First-principles data

At the DFT (r2SCAN) level, Fe2Co3 (C2/m, no. 12) shows a C_abs/V of a small sphere in water (400–700 nm) of 15 μm²/μm³ and a C_abs/V of a small sphere in water (700–1350 nm) of 5.4 μm²/μm³.